Compound  Symmetry  System  Method  Remark  Result
La2Ni3CuAs4  P-4m2  -  optB88-vdW  -  near-Fermi-level density of states (DOS, window half-width ≈ 0.4 eV) 0.377 states/eV per atom
(100) Pt2ScSi2 surface  P4/nmm, No. 129  5.8 Å slab  DFT (r2SCAN)  doubtful  near-Fermi-level density of states (DOS, window half-width ≈ 0.2 eV) 0.585 states/eV per atom
InKCs2Br4  I4/mmm, No. 139  -  DFT-PBEsol  -  Debye characteristic temperature from elastic data 123.5 K
(110) In2Ir surface  Fm-3m, No. 225  8.9 Å slab  optB88-vdW  doubtful  near-Fermi-level density of states (DOS, window half-width ≈ 0.2 eV) 0.473 states/eV per atom
RuNiLaBaO6  I-4, No. 82  substitutional Ga on the Ru site, substituted fraction x = 1/4  hybrid DFT (HSE06)  -  calculated energy of the lowest unoccupied state relative to the highest occupied state 1.039 eV; net spin magnetic moment per cell 15 Bohr magnetons; largest atomic spin magnetic moment 1.838 Bohr magnetons
HfScGe4  Amm2, No. 38  -  r2SCAN-L  doubtful: it includes the strain energy of another functional's geometry  heat of formation -0.48 eV per atom
(010) NiPt5 surface  Cmmm, No. 65  11.6 Å slab  PBEsol+DMFT  -  largest screened d-shell local moment in the paramagnetic phase 0.500 Bohr magnetons; max. instantaneous d moment 1.059 Bohr magnetons; quasiparticle mass enhancement 1/Z 1.375
La3GaO  P4/mmm  neutral Ga interstitial, 25-atom cell  r2SCAN+SOC  -  near-Fermi-level density of states (DOS, window half-width ≈ 0.4 eV) 0.741 states/eV per atom